Q: What does r2SCAN meta-GGA give for NiNbTi (Ima2, No. 46)?
A: The reflectance at a wavelength of 450 nm is 55 %, the reflectance at a wavelength of 550 nm is 60 %, the reflectance at a wavelength of 633 nm is 66 % and the reflectance at a wavelength of 650 nm is 66 %.